| compound | space group | system | theory | remark | E_form [eV] |
|---|---|---|---|---|---|
| Ge3Si7 | Cm | neutral Si vacancy (site 3 of 7), 30-atom cell, Si-rich | PBE | - | 3.4 |
| TaWCN | Pmm2, No. 25 | neutral antisite nitrogen on the carbon sublattice (N_C), 32-atom cell, from the pure elements | PET-OMAD-S (machine-learned potential) | - | -0.9 |
| Sn3CGe2 | P3m1, No. 156 | neutral missing tin atom (v_Sn) (next to 1 C), 24-atom cell, from the pure elements | PBEsol | - | 1.8 |
| rock-salt tantalum(IV) carbide | Fm-3m, No. 225 | neutral missing tantalum atom (v_Ta), 32-atom cell, Ta-rich | PBEsol | doubtful | 4.6 |
| CuPt-type In0.5Ga0.5P | - | neutral missing phosphorus atom (v_P) (next to 1 Ga and 3 In), 28-atom cell, from the pure elements | PBEsol | - | 2.2 |
| HfZrSi2O8 | I-4m2 | neutral Si vacancy (site 2 of 2), 36-atom cell, from the pure elements | SevenNet-0 (machine-learned potential) | - | 14.1 |
| Ba3TiMoO8 | R3m, No. 160 | neutral missing barium atom (v_Ba) (10-fold site), 26-atom cell, from the pure elements | revPBE | doubtful: it includes the strain energy of another functional's geometry | 8.0 |
| ordered Mg0.5Zn0.5O | P3m1, No. 156 | neutral missing magnesium atom (v_Mg), under -4.5% of biaxial strain in the (0001) plane, 36-atom cell, from the pure elements | PBE+D3 | doubtful: it includes the strain energy of another functional's geometry | 8.5 |
| Ti2CN | R-3m | neutral C vacancy, 28-atom cell, from the pure elements | PBE | doubtful: it includes the strain energy of another functional's geometry | 0.7 |
| SnGeSb2Te5 | Cm | neutral Sb vacancy (site 1 of 2), 36-atom cell, from the pure elements | r²SCAN | - | 0.9 |
| Lu4NiCd | F-43m, No. 216 | neutral missing cadmium atom (v_Cd), 24-atom cell, from the pure elements | PBEsol | - | 2.0 |
| PbRe2O6 | R-3m, No. 166 | neutral missing oxygen atom (v_O) (site 2 of 3), 27-atom cell, from the pure elements | PBE | - | 4.7 |